{"formula": "LuNbO4 (lutetium niobium oxide)", "sg": "P21", "xc": "MACE-MPA-0 (machine-learned potential)", "bulk modulus B [GPa]": 179}